First-principles data

monoclinic Sc8RuIr2 (C2/m)
functional: DFT-r2SCAN
ρ × λ (worst axis): 36.6 ×10⁻¹⁶ Ω m²

tetragonal Ag2AuSiS4 (I-42m)
functional: DFT-r2SCAN
ρ × λ (worst axis): 67.8 ×10⁻¹⁶ Ω m²

Fe3Co (P2/m)
functional: DFT-r2SCAN
ρ × λ (worst axis): 12.6 ×10⁻¹⁶ Ω m²
transport spin polarization Pt: 70 %

Ti4MnIr (P4/mmm)
functional: DFT-r2SCAN
ρ × λ (worst axis): 75.1 ×10⁻¹⁶ Ω m²

tetragonal La4MgIn3 (I4/mmm)
functional: DFT-r2SCAN
ρ × λ (worst axis): 29.0 ×10⁻¹⁶ Ω m²

HfPd2Cu (P4/mmm)
functional: DFT-r2SCAN
ρ × λ (worst axis): 23.0 ×10⁻¹⁶ Ω m²

MgAu5Sb (P4/mmm)
functional: DFT-r2SCAN
ρ × λ (worst axis): 10.5 ×10⁻¹⁶ Ω m²

PaSnN (P4/nmm)
functional: DFT-r2SCAN
ρ × λ (worst axis): 145 ×10⁻¹⁶ Ω m²
transport spin polarization Pt: -24 %

CeFeSi (P4/nmm)
functional: DFT-r2SCAN
ρ × λ (worst axis): 76.4 ×10⁻¹⁶ Ω m²

tetragonal Sc5Zn4Ga (P4/mmm)
functional: DFT-r2SCAN
ρ × λ (worst axis): 20.4 ×10⁻¹⁶ Ω m²

rhombohedral CuAg7 (R-3m)
functional: DFT-r2SCAN
ρ × λ (worst axis): 10.7 ×10⁻¹⁶ Ω m²

orthorhombic Ag3Au (Pmmm)
functional: DFT-r2SCAN
ρ × λ (worst axis): 10.7 ×10⁻¹⁶ Ω m²

monoclinic Sc3Au4Zn2 (C2/m)
functional: DFT-r2SCAN
ρ × λ (worst axis): 20.3 ×10⁻¹⁶ Ω m²

rhombohedral Sc3Ni8Pt (R3m)
functional: DFT-r2SCAN
ρ × λ (worst axis): 31.1 ×10⁻¹⁶ Ω m²
transport spin polarization Pt: 17 %

orthorhombic Ba2Zn3 (Cmcm)
functional: DFT-r2SCAN
ρ × λ (worst axis): 36.9 ×10⁻¹⁶ Ω m²

rhombohedral Y3MgPt8 (R3m)
functional: DFT-r2SCAN
ρ × λ (worst axis): 20.1 ×10⁻¹⁶ Ω m²

tetragonal LaPd3B (P4mm)
functional: DFT-r2SCAN
ρ × λ (worst axis): 38.0 ×10⁻¹⁶ Ω m²

tetragonal Sr2Pd4Ga3Bi (P-4m2)
functional: DFT-r2SCAN
ρ × λ (worst axis): 42.2 ×10⁻¹⁶ Ω m²

monoclinic La6Co2In (C2/m)
functional: DFT-r2SCAN
ρ × λ (worst axis): 30.3 ×10⁻¹⁶ Ω m²

orthorhombic CaZn3Si (Imma)
functional: DFT-r2SCAN
ρ × λ (worst axis): 21.8 ×10⁻¹⁶ Ω m²

tetragonal MgIn15Sn4 (P4/mmm)
functional: DFT-r2SCAN
ρ × λ (worst axis): 14.2 ×10⁻¹⁶ Ω m²

Fe2Ni9Ag (P4/mmm)
functional: DFT-r2SCAN
ρ × λ (worst axis): 11.9 ×10⁻¹⁶ Ω m²
transport spin polarization Pt: 69 %

tetragonal LaMg9Pt2 (I4_1/amd)
functional: DFT-r2SCAN
ρ × λ (worst axis): 28.4 ×10⁻¹⁶ Ω m²

orthorhombic Sr2Au2Ge3 (Cmcm)
functional: DFT-r2SCAN
ρ × λ (worst axis): 46.3 ×10⁻¹⁶ Ω m²